Computed values

Q: What does HSE06 give for Nb2Ag [Fmmm] (on the lattice of Nb2Cu)?
A: The lowest optical phonon at the zone centre (negative if imaginary) is 101.7 cm⁻¹.

Task: estimate the r²SCAN result for SnO₂ [P2₁, monoclinic].
Answer: lowest optical phonon at the zone centre (negative if imaginary) -33.30 cm⁻¹

Task: estimate the r2SCAN+D4 result for ThNa₂Rb₂O₄ [C2/m, monoclinic].
Answer: lowest optical phonon at the zone centre (negative if imaginary) 66.29 cm⁻¹, mean electronic relative permittivity 3.017 and long-wavelength refractive index (mean over directions) 1.737

Task: estimate the PBEsol result for ordered In₀.₄Al₀.₆As [I4̄m2, tetragonal] (at 1 GPa).
Answer: lowest optical phonon at the zone centre (negative if imaginary) 46.05 cm⁻¹

Task: estimate the r²SCAN result for In₃PO₇ [R3m, rhombohedral].
Answer: lowest optical phonon at the zone centre (negative if imaginary) 18.55 cm⁻¹

Task: estimate the HSE06 result for AgNaH₃ [I4/mmm, tetragonal].
Answer: lowest optical phonon at the zone centre (negative if imaginary) 119.2 cm⁻¹

Q: What does MACE-MPA-0 (machine-learned potential) give for Ga₃Ca₂ [Immm, orthorhombic]?
A: The lowest optical phonon at the zone centre (negative if imaginary) is 48.16 cm⁻¹.

Task: estimate the PBEsol result for cubic ZnKF₃ (+3% biaxial strain in the (001) plane, other dimensions held).
Answer: lowest optical phonon at the zone centre (negative if imaginary) 96.50 cm⁻¹